| compound | symmetry | case | method | remark | result |
|---|---|---|---|---|---|
| 4H-SiC | P63mc | O on C's site, 4H polytype, hexagonal (h) C site, charge +1, 1 unpaired electron, no free-carrier scattering, 1e20 defects/cm³ | PBEsol (partly with r²SCAN force constants) + T-matrix and Boltzmann transport | the same calculation in r2SCAN missed its lab check on dopants that give free carriers; the defect's scattering is probably a little low; leaves out scattering by the defect's spin or reorientation; from a small supercell, whose images affect the defect strongly | average inverse phonon lifetime due to defects at 2 THz 0.54 ns⁻¹; average inverse phonon lifetime due to defects at 3 THz 3.9 ns⁻¹; average inverse phonon lifetime due to defects at 4 THz 23 ns⁻¹; average inverse phonon lifetime due to defects at 6 THz 140 ns⁻¹; average inverse phonon lifetime due to defects at 8 THz 110 ns⁻¹; average inverse phonon lifetime due to defects at 12 THz 97 ns⁻¹ |
| Ru (0001), bare | - | MoCl5 adsorbed on a full inhibitor layer of butylphosphonic acid (bound by BuPO3H2 → PC4H10O3* + ½ H2; 5.7 per nm²), 1.57 nm² supercell | transition-state theory on optB88-vdW//r²SCAN+rVV10 | not checked against measurements; each molecule is taken to wait as the bound ion; the adsorbed precursor is ionized, so this holds only at about one per cell; the reference layer relaxed to a lower form; with estimated vibrations | Ea(molecular desorption, 400 °C) in the Arrhenius rate law 1.66 eV; log10 k_des (k_des in s⁻¹) for desorption of the intact molecule at 250 °C 0.8; log10 k_des (k_des in s⁻¹) for desorption of the intact molecule at 400 °C 4.4; log10 k_des (k_des in s⁻¹) for desorption of the intact molecule at 550 °C 6.6 |
| Lu-substituted wurtzite Ga0.75Sc0.25N (4.17% cation-site substitution) | - | stress-free, Ga34Sc12Lu2N48 SQS supercell, one configuration | r²SCAN+rVV10 | - | average Bader charge per Ga atom 1.64 e; average Bader charge per Sc atom 1.89 e; average Bader charge per Lu atom 1.95 e; average Bader charge per N atom -1.72 e |
| reaction MnH(CO)4(g) → MnH(CO)3(g) + CO(g) | - | - | B2GP-PLYP-D3(BJ)//ωB97X-D3(BJ) | not checked against measurements; the double hybrid and the other functionals disagree; a ground state's spin is unsure; spin-contaminated | energy required to break the bond at T = 0 K 2.53 eV |